According to PBE, Al3 Bi1 O6 (No. 8) has a ΔEf of -2.37 eV per atom.
According to PET-OMat-S (machine-learned potential), Co1 Ni3 (No. 194) has a ΔEf of 0.01 eV per atom.
According to PBEsol, w-boron nitride (remark: doubtful: it includes the strain energy of another functional's geometry) has a ΔEf of -1.34 eV per atom. As measured, it has a formation enthalpy of -262 kJ/mol, or -1.36 eV/atom (w-BN (wurtzitic), 298 K, derived from measured w-BN to h-BN transformation enthalpy, differential scanning calorimetry).
According to LDA, Hf1 Mo1 Nb1 O8 Zr1 (No. 3) has a ΔEf of -3.21 eV per atom.
According to r2SCAN, Ag1 Hf2 (No. 139) has a ΔEf of -0.11 eV per atom.
At the r2SCAN level, ordered PtGe₀.₂₅Si₀.₇₅ (No. 6) (remark: doubtful: it includes the strain energy of another functional's geometry) shows a ΔEf of -0.63 eV per atom.
At the PET-OMAD-S (machine-learned potential) level, As1 Cd1 N1 Sn1 (No. 160) shows a ΔEf of 0.32 eV per atom.
According to PBEsol, Ni1 Pd1 Si1 (No. 216) has a ΔEf of -0.19 eV per atom.
At the PBE level, Hf1 N3 Ti1 Zr1 (No. 156) (remark: doubtful: it includes the strain energy of another functional's geometry) shows a ΔEf of -1.70 eV per atom.
At the PBEsol level, Pb1 Te2 Zn1 (No. 140) shows a ΔEf of 0.08 eV per atom.
According to PBEsol, vanadium(IV) oxide (No. 87) has a ΔEf of -2.42 eV per atom. Experimentally, VO2 (P21/c) has a formation enthalpy of -713 kJ/mol (298 K).
At the MACE-MPA-0 (machine-learned potential) level, W3Mo2CrN6 (C2/m) shows a ΔEf of -0.31 eV per atom.
At the PBE level, Cd5 Mg1 Te6 (No. 12) shows a ΔEf of -0.36 eV per atom.
At the vdW-DF-cx level, Ag1 Cu1 In1 Ir1 (No. 47) shows a ΔEf of 0.07 eV per atom.
According to r2SCAN+rVV10, Cd1 Ge2 O4 Sn1 (No. 8) (remark: doubtful: it includes the strain energy of another functional's geometry) has a ΔEf of -1.19 eV per atom.
At the PBE level, Cd2 Mn2 N1 (No. 65) shows a ΔEf of 0.11 eV per atom.